Calculated properties

1. GaAs(110) fully covered with Ga-OH and As-H groups (one OH per top Ga, one H per top As), C atom (in C2H5Zn; bonded to 2 H, C and Zn) of the adsorbed product of the step O-H* + ZnEt2 → O-ZnEt* + C2H6, adsorbed at an areal density of 0.74/nm²: PBEsol ΔSCF on r2SCAN+rVV10 geometries (remark: its lab check passed, but had no case like this; the surface is metastable, as it has a lower form; the product may have lower forms) EB(C 1s) (adsorbate-free surface E_vac = 0, calibrated to one experimental line) 288.42 eV
2. bare h-La₂O₃(0001), C atom (bonded to H and 2 C, and to La of the surface; one of 2 alike) of intact adsorbed aniline, adsorbed at an areal density of 0.83/nm²: r2SCAN ΔSCF on r2SCAN+rVV10 geometries (remark: its lab check passed, but had no case like this; a little less sure, as it converged slowly) EB(C 1s) (adsorbate-free surface E_vac = 0, calibrated to one experimental line) 289.73 eV
3. dimerized Si(100) (2×1) with a monolayer of Cl, one on each dimer atom, C atom (in CH3; bonded to 3 H, and to Si of the surface) of reacted AlHMe2 (split into CH4AlCl (with Cl from the slab, on Cl) and CH3 (on Si)), adsorbed at an areal density of 0.85/nm²: HSE06 ΔSCF on r2SCAN+rVV10 geometries (remark: its lab check passed, but had no case like this; other products may be lower) EB(C 1s) (adsorbate-free surface E_vac = 0, calibrated to one experimental line) 289.07 eV
4. am-HfO₂ with a surface F concentration of 6.7 at./nm², C atom (bonded to 3 H and N; one of 2 alike) of intact adsorbed HNMe2, adsorbed at an areal density of 0.84/nm²: PBEsol ΔSCF on r2SCAN+rVV10 geometries (remark: its lab check passed, but had no case like this; one small patch, and a learned potential made the glass; the surface is metastable, as it has a lower form; a bond of the surface opens) EB(C 1s) (adsorbate-free surface E_vac = 0, calibrated to one experimental line) 291.48 eV
5. pristine α-Al₂O₃(11̄02), C atom (bonded to 3 H and C) of intact adsorbed acetic acid, adsorbed at an areal density of 0.82/nm²: HSE06 ΔSCF on r2SCAN+rVV10 geometries (remark: at best metastable, as a reacted form is lower) EB(C 1s) (adsorbate-free surface E_vac = 0, calibrated to one experimental line) 290.50 eV
6. Si₀.₅Ge₀.₅(100) with all dimers as OH–Si–Ge–H, alternating in orientation along the row, C atom (in C4F6; bonded to 2 C and F) of reacted hexafluorobutadiene (inserted into a surface Ge-Si bond), adsorbed at an areal density of 0.82/nm²: HSE06 ΔSCF on r2SCAN+rVV10 geometries (remark: its lab check passed, but had no case like this; one random arrangement of the alloy; other products may be lower; less sure, as electrons probably drifted into a level that the hole pulls down) EB(C 1s) (adsorbate-free surface E_vac = 0, calibrated to one experimental line) 292.26 eV
7. hydroxylated anatase TiO2(001), with 4.7 terminal OH per nm², C atom (in C6H15O3Ti; bonded to 3 H and C; one of 3 alike) of the adsorbed product of the step O-H* + Ti(OEt)4 → O-Ti(OEt)3* + EtOH, coverage 0.78 per nm²: PBEsol ΔSCF on r2SCAN+rVV10 geometries (remark: its lab check passed, but had no case like this; the real surface's full reconstruction is left out; the product may have lower forms) EB(C 1s) (adsorbate-free surface E_vac = 0, calibrated to one experimental line) 290.22 eV
8. AlN(0001) with NH₃ adsorbed on a quarter of the first-layer Al atoms and NH₂ on all the others, C atom (bonded to 2 H, C and Al; one of 3 alike) of intact adsorbed AlEt3, adsorbed at an areal density of 1.00/nm²: r2SCAN ΔSCF on r2SCAN+rVV10 geometries (remark: its lab check passed, but had no case like this; the slab has an unscreened polarization field; the slab's own field lowers the top's lines by roughly 0.55 eV against the substrate's) EB(C 1s) (adsorbate-free surface E_vac = 0, calibrated to one experimental line) 287.05 eV
9. (101) face of alpha-cristobalite SiO₂ carrying 4.9 hydroxyls per square nanometre as single silanols, C atom (in a molecule with no bond to the surface; bonded to 3 H and O; one of 3 alike) of intact adsorbed PO(OMe)3, adsorbed at an areal density of 0.61/nm²: PBEsol ΔSCF on r2SCAN+rVV10 geometries (remark: its lab check passed, but had no case like this) EB(C 1s) (adsorbate-free surface E_vac = 0, calibrated to one experimental line) 292.69 eV
10. bare Ru(0001), C atom (bonded to 3 H and O) of intact adsorbed Hf(MeCp)2Me(OMe), coverage 0.63 per nm²: r2SCAN ΔSCF on r2SCAN+rVV10 geometries (remark: its lab check passed, but had no case like this; partly dissociated, with a bond stretched by over 18%; at best metastable, as a reacted form is lower) EB(C 1s) (EF = 0, calibrated to one experimental line) 286.02 eV
11. bare Mo(110), C atom (bonded to H and 2 C, and to 3 Mo of the surface; one of 2 alike) of intact adsorbed NiCp2, coverage 0.89 per nm²: r2SCAN ΔSCF on r2SCAN+rVV10 geometries (remark: its lab check passed, but had no case like this; partly dissociated, with a bond stretched by over 18%; at best metastable, as a reacted form is lower) EB(C 1s) (EF = 0, calibrated to one experimental line) 284.44 eV
12. bare W(110) surface, C atom (in C5H7O2; bonded to H and 2 C, and to W of the surface) of the adsorbed product of the step Cu(acac)2 → Cu(acac)* + acac*, adsorbed at an areal density of 0.88/nm²: r2SCAN ΔSCF on r2SCAN+rVV10 geometries (remark: its lab check passed, but had no case like this; the product may have lower forms) EB(C 1s) (EF = 0, calibrated to one experimental line) 284.16 eV
13. bare Ir(111) surface, C atom (bonded to H, 2 C and Ir; one of 5 alike) of intact adsorbed (1,3-cyclohexadiene)(methylcyclopentadienyl)iridium, adsorbed at an areal density of 0.98/nm²: RPBE ΔSCF on r2SCAN+rVV10 geometries (remark: its lab check passed, but had no case like this; partly dissociated, with a bond stretched by over 18%) EB(C 1s) (EF = 0, calibrated to one experimental line) 283.94 eV
14. OH-terminated m-ZrO₂(1̄11) (4.5 bridging OH nm⁻²), C atom (bonded to 3 F and C) of intact adsorbed CF3COOH, adsorbed at an areal density of 0.75/nm²: r2SCAN ΔSCF on r2SCAN+rVV10 geometries (remark: its lab check passed, but had no case like this; at best metastable, as a reacted form is lower; a bond of the surface opens) EB(C 1s) (adsorbate-free surface E_vac = 0, calibrated to one experimental line) 296.78 eV
15. clean β-Si₃N₄(0001) slab, C atom (in C8H19N2Si; bonded to 3 H and C; one of 6 alike) of reacted SiH2(NHtBu)2 (split into C8H19N2Si (on N and Si), H (on Si) and 2 × H (on N)), adsorbed at an areal density of 0.67/nm²: HSE06 ΔSCF on r2SCAN+rVV10 geometries (remark: its lab check passed, but had no case like this; the surface is metastable, as it has a lower form; other products may be lower) EB(C 1s) (adsorbate-free surface E_vac = 0, calibrated to one experimental line) 289.83 eV
16. GaN(101̄0) fully covered with Ga-NH₂ and N-H groups (one NH₂ per top Ga, one H per top N), C atom (in C2H3O2, which has no bond to the surface; bonded to 2 O and C) of reacted acetic acid (split into C2H3O2 (with no bond to the surface) and H (on N)), adsorbed at an areal density of 1.01/nm²: PBEsol ΔSCF on r2SCAN+rVV10 geometries (remark: its lab check passed, but had no case like this; other products may be lower) EB(C 1s) (adsorbate-free surface E_vac = 0, calibrated to one experimental line) 291.95 eV
17. Ge(100)-(2×1), with one OH and one H on each dimer, and every OH on the same side of the row, C atom (in C8H25HfN4; bonded to 3 H and N; C-N 1.45 Å; one of 4 alike) of reacted Hf(NMe2)4 (turned into C8H26HfN4O (with H2O from the slab, on Ge and O)), coverage 0.78 per nm²: HSE06 ΔSCF on r2SCAN+rVV10 geometries (remark: its lab check passed, but had no case like this; other products may be lower) EB(C 1s) (adsorbate-free surface E_vac = 0, calibrated to one experimental line) 289.77 eV
18. bare NiSi(010), in the setting Pnma, whose b is the shortest axis, C atom (bonded to 3 H and N; one of 6 alike) of intact adsorbed HfCp(NMe2)3, coverage 0.44 per nm²: r2SCAN ΔSCF on r2SCAN+rVV10 geometries (remark: its lab check passed, but had no case like this; the thin slab distorts; the surface is metastable, as it has a lower form) EB(C 1s) (EF = 0, calibrated to one experimental line) 285.79 eV
19. bare cubic TaN(100), distorted, C atom (bonded to 2 H and 2 C; 2.7 Å above the adsorbate-free surface's top heavy atom) of intact adsorbed Ru(EtCp)2, coverage 0.65 per nm²: RPBE ΔSCF on r2SCAN+rVV10 geometries (remark: its lab check passed, but had no case like this; the thin slab distorts; the surface is metastable, as it has a lower form; a lower magnetic state wasn't used; partly dissociated, with a bond stretched by over 18%; the slab is probably too thin, so it may be 0.4 eV off; a bond of the surface opens) EB(C 1s) (EF = 0, calibrated to one experimental line) 285.56 eV
20. bare Al(111) surface, C atom (in C8H13Pt; bonded to 3 C and Pt) of the adsorbed product of the step Pt(MeCp)Me3 → Pt(MeCp)Me2* + Me*, adsorbed at an areal density of 0.91/nm²: PBEsol ΔSCF on r2SCAN+rVV10 geometries (remark: its lab check passed, but had no case like this; the product may have lower forms; a charge-transfer final state, so the main line may lie higher) EB(C 1s) (EF = 0, calibrated to one experimental line) 285.13 eV
21. bare TiN(100), C atom (in C2H5; bonded to 3 H and C; one of 2 alike) of the adsorbed product of the step ZnEt* → Zn* + Et* (earlier: ZnEt2 dissociates at its bond to Et), coverage 0.86 per nm²: PBEsol ΔSCF on r2SCAN+rVV10 geometries (remark: its lab check passed, but had no case like this; the product may have lower forms) EB(C 1s) (EF = 0, calibrated to one experimental line) 284.89 eV
22. bare Cu(111) surface, C atom (bonded to 2 H, C and Ru) of intact adsorbed RuCpEt(CO)2, adsorbed at an areal density of 1.14/nm²: r2SCAN ΔSCF on r2SCAN+rVV10 geometries (remark: its lab check passed, but had no case like this) EB(C 1s) (EF = 0, calibrated to one experimental line) 284.08 eV
23. bare (110) face of InAs, C atom (in C6H14N; bonded to 3 H and C; one of 4 alike) of the adsorbed product of the step SiH3(NiPr2) → SiH3* + NiPr2*, adsorbed at an areal density of 0.64/nm²: PBEsol ΔSCF on r2SCAN+rVV10 geometries (remark: its lab check passed, but had no case like this; the product may have lower forms) EB(C 1s) (adsorbate-free surface E_vac = 0, calibrated to one experimental line) 288.83 eV
24. bare Pd(111) surface, C atom (in C2H6Al; bonded to 3 H and Al, and to Pd of the surface) of the adsorbed product of the step AlMe3 → AlMe2* + Me*, adsorbed at an areal density of 0.95/nm²: RPBE ΔSCF on r2SCAN+rVV10 geometries (remark: its lab check passed, but had no case like this; the product may have lower forms) EB(C 1s) (EF = 0, calibrated to one experimental line) 283.45 eV
25. hydroxylated wurtzite ZnO(0001) (5.6 bridging OH/nm²), C atom (in C8H21N2Sn; bonded to 3 H and C; one of 3 alike) of the adsorbed product of the step O-H* + Sn(tBu)(NMe2)3 → O-Sn(tBu)(NMe2)2* + HNMe2, adsorbed at an areal density of 0.92/nm²: PBEsol ΔSCF on r2SCAN+rVV10 geometries (remark: its lab check passed, but had no case like this; the slab has an unscreened polarization field; the slab's own field lowers the top's lines by roughly 0.2 eV against the substrate's; the product may have lower forms) EB(C 1s) (adsorbate-free surface E_vac = 0, calibrated to one experimental line) 288.40 eV
26. bare Co(0001) surface, C atom (in CH3; bonded to 3 H, and to 3 Co of the surface) of the adsorbed product of the step GaMe3 → GaMe2* + Me*, adsorbed at an areal density of 1.19/nm²: RPBE ΔSCF on r2SCAN+rVV10 geometries (remark: its lab check passed, but had no case like this; the product may have lower forms) EB(C 1s) (EF = 0, calibrated to one experimental line) 283.89 eV
27. bare Ta(110), C atom (bonded to 3 H and N; one of 4 alike) of intact adsorbed SiMe2(NMe2)2, coverage 0.81 per nm²: r2SCAN ΔSCF on r2SCAN+rVV10 geometries (remark: its lab check passed, but had no case like this; at best metastable, as a reacted form is lower) EB(C 1s) (EF = 0, calibrated to one experimental line) 286.06 eV
28. hydroxylated β-Ga₂O₃(010) surface with 5.8 terminal and 5.8 bridging OH groups per nm², C atom (in C4H10Ga; bonded to 2 H, C and Ga; C-C 1.53 Å, C-Ga 1.99 Å) of the adsorbed product of the step O-H* + GaEt3 → O-GaEt2* + C2H6, adsorbed at an areal density of 0.73/nm²: HSE06 ΔSCF on r2SCAN+rVV10 geometries (remark: its lab check passed, but had no case like this; the product may have lower forms) EB(C 1s) (adsorbate-free surface E_vac = 0, calibrated to one experimental line) 289.08 eV